First-principles data

| compound | space group | system | theory | remark | result |
|---|---|---|---|---|---|
| BaSrIn | F-43m | (110) surface, 5.8 Å film | DFT-HSE06 | - | density of states within about 0.2 eV of the Fermi level 1.390 states/eV per atom |
| hexagonal SrZnSi(11-20) surface | #194 | 6.4 Å thick | DFT-r2SCAN | - | density of states within about 0.2 eV of the Fermi level 0.361 states/eV per atom |
| tetragonal SrCoSi(100) surface | #129 | 9.7 Å thick | DFT-r2SCAN | - | density of states within about 0.2 eV of the Fermi level 0.793 states/eV per atom |
| hexagonal LiC6 | #191 | - | DFT-PBEsol | - | density of states within about 0.2 eV of the Fermi level 0.160 states/eV per atom |
| hexagonal YbHg2(10-11) surface | #191 | 10.6 Å thick | HSE03 | doubtful | density of states within about 0.2 eV of the Fermi level 0.629 states/eV per atom |
| orthorhombic TaB(100) surface | #63 | 8.2 Å thick | DFT-PBEsol | - | density of states within about 0.2 eV of the Fermi level 0.634 states/eV per atom |
| monoclinic Sc5GeTe5(100) surface | #12 | 12.1 Å thick | DFT-r2SCAN | - | density of states within about 0.2 eV of the Fermi level 0.391 states/eV per atom |
| orthorhombic Ag2In(010) surface | #62 | 8.4 Å thick | HISS | doubtful | density of states within about 0.2 eV of the Fermi level 0.260 states/eV per atom |
| tetragonal Ru2CoAl3(100) surface | #129 | 10.4 Å thick | DFT (LDA) | - | density of states within about 0.2 eV of the Fermi level 0.863 states/eV per atom |
| hexagonal La2Rh3Ge(10-10) surface | #194 | 9.7 Å thick | DFT-PBEsol | - | density of states within about 0.2 eV of the Fermi level 0.723 states/eV per atom |
| Ti3Ir2NiIn2Al | - | (010) slab, ~13 Å thick, indexed on the ordered crystal's axes, outermost In replaced by Mg | DFT-r2SCAN | doubtful: the average over energy may be far from the value at the Fermi level itself, and can even change the other way | density of states within about 0.2 eV of the Fermi level 0.727 states/eV per atom |
| Au6Ag5In | - | (001) slab, thickness ≈ 12 Å, indexed as {110} in the underlying tetragonal cell | DFT-HSE06 | doubtful | density of states within about 0.2 eV of the Fermi level 0.267 states/eV per atom |
| TaNb8 | - | (100) slab, thickness ≈ 10 Å, Hf substituted for the outermost Nb | optPBE-vdW | - | density of states within about 0.2 eV of the Fermi level 1.256 states/eV per atom |
| Mg8La | - | (110) slab, film thickness ~14 Å, {100}-oriented with respect to the parent cubic axes, In in place of the outermost Mg | BEEF-vdW | - | density of states within about 0.2 eV of the Fermi level 0.617 states/eV per atom |
| TaAs | P63/mmc | (10-10) surface, 14.4 Å film | DFT-r2SCAN | - | density of states within about 0.2 eV of the Fermi level 0.591 states/eV per atom |
| FeAs | - | (001) slab, approximately 9 Å thick | DFT-PBEsol | not the ground state; doubtful | density of states within about 0.2 eV of the Fermi level 1.019 states/eV per atom; spin polarisation near the Fermi level -39.06 %; largest spin moment on one atom 1.900 μB |
| tetragonal Zr2AgAl2 | #127 | - | DFT-PBEsol | - | density of states within about 0.2 eV of the Fermi level 0.448 states/eV per atom; shear modulus (Hill average) 73.29 GPa; Young's modulus (Hill average) 181.3 GPa; elastic constant C11 188.8 GPa; elastic constant C12 85.61 GPa; elastic constant C13 79.21 GPa |
| rhombohedral Ni3Au2In2 | #166 | - | DFT (LDA) | - | density of states within about 0.2 eV of the Fermi level 0.572 states/eV per atom |
| monoclinic Pd8Au3(100) surface | #12 | 8.5 Å thick | DFT (LDA) | - | density of states within about 0.2 eV of the Fermi level 1.563 states/eV per atom |
| orthorhombic Sc3RhGaAl2Sn2(010) surface | #38 | 17.9 Å thick | SG4 | - | density of states within about 0.2 eV of the Fermi level 0.413 states/eV per atom |
| orthorhombic LaAuZn2(001) surface | #63 | 10.1 Å thick | DFT-PBEsol | - | density of states within about 0.2 eV of the Fermi level 0.746 states/eV per atom |
| Ti2Rh | I4/mmm | (110) surface, 10.7 Å film | DFT-PBEsol | - | density of states within about 0.2 eV of the Fermi level 1.089 states/eV per atom |
| ZrTiS2Se2 | P2/m | sheet, 2 layers | rev-vdW-DF2 | - | density of states within about 0.2 eV of the Fermi level 0.119 states/eV per atom |
| YRh2Ga2 | P4/nmm | (100) surface, 6.3 Å film | BEEF-vdW | - | density of states within about 0.2 eV of the Fermi level 0.491 states/eV per atom |